We ran r2SCAN on BaSrSn2 (Pmc21) and found that its mean Ba Bader volume is 31.8 Å3, its mean Sr Bader volume is 24.0 Å3 and its mean Sn Bader volume is 46.7 Å3.
When Cs2RbFeCl6 (Fm-3m) is calculated with r2SCAN+U+rVV10, the mean Cs Bader volume is 41.2 Å3, the mean Rb Bader volume is 24.8 Å3, the mean Fe Bader volume is 9.0 Å3 and the mean Cl Bader volume is 33.6 Å3.
When CH5N7O3 (#15) is calculated with r2SCAN+rVV10, the mean C Bader volume is 4.5 Å3, the mean H Bader volume is 2.7 Å3, the mean O Bader volume is 15.5 Å3 and the mean N Bader volume is 11.7 Å3.
When IrPt2Sn4 (#166) is calculated with r2SCAN, the mean Ir Bader volume is 22.1 Å3, the mean Pt Bader volume is 23.5 Å3 and the mean Sn Bader volume is 19.5 Å3.
When Sc2Rh4Ir2B (#139) is calculated with r2SCAN, the mean Sc Bader volume is 9.4 Å3, the mean Rh Bader volume is 16.3 Å3, the mean Ir Bader volume is 18.8 Å3 and the mean B Bader volume is 5.5 Å3.
We ran r2SCAN on Y3Ni5Al19 (#63) and found that its mean Y Bader volume is 15.7 Å3, its mean Ni Bader volume is 28.4 Å3 and its mean Al Bader volume is 12.8 Å3.
When Ba2NpSe2S2 (#139) is calculated with r2SCAN+rVV10, the mean Ba Bader volume is 29.4 Å3, the mean Np Bader volume is 18.2 Å3, the mean Se Bader volume is 44.0 Å3 and the mean S Bader volume is 28.2 Å3.
When TlPbO(AsO4) (#15) is calculated with r2SCAN, the mean Tl Bader volume is 16.2 Å3, the mean Pb Bader volume is 21.4 Å3, the mean As Bader volume is 8.0 Å3 and the mean O Bader volume is 14.8 Å3.
When Co2ZnSn (#225) is calculated with r2SCAN, the mean Co Bader volume is 12.6 Å3, the mean Zn Bader volume is 11.5 Å3 and the mean Sn Bader volume is 16.2 Å3.
When Sc2Rh6P (Fm-3m) is calculated with r2SCAN, the mean Sc Bader volume is 10.3 Å3, the mean Rh Bader volume is 17.7 Å3 and the mean P Bader volume is 10.2 Å3.
When K8At3Br4 (C2/m) is calculated with r2SCAN+rVV10, the mean K Bader volume is 24.8 Å3, the mean At Bader volume is 66.8 Å3 and the mean Br Bader volume is 53.0 Å3.
We ran r2SCAN on Sc3Ni3Zn8 (#71) and found that its mean Sc Bader volume is 11.8 Å3, its mean Ni Bader volume is 14.4 Å3 and its mean Zn Bader volume is 16.6 Å3.